Computed values

At the DFT-PBEsol level, Hf₂ZrTiN₄ (space group C2/m, no. 12) shows a volume of 11.0 Å³ per atom.